Computed values

h-boron nitride, B(N)–B(N) pair, at the measured lattice, charge -1, spin 1/2, about Cs symmetry, nucleus: B with 3 N at 1.45 to 1.47 Å, 3.1 Å from the atom with the most spin, mean of 2 alike / DD-PBE0 on HSE06 geometries / isotropic ¹¹B hyperfine coupling a: 0.66 MHz / axial ¹¹B hyperfine coupling b (A∥ = a + 2b): 0.82 MHz / quadrupole coupling eQVzz/h of ¹¹B: 3.66 MHz / net spin on the atom (in its Voronoi cell): 0.013 electrons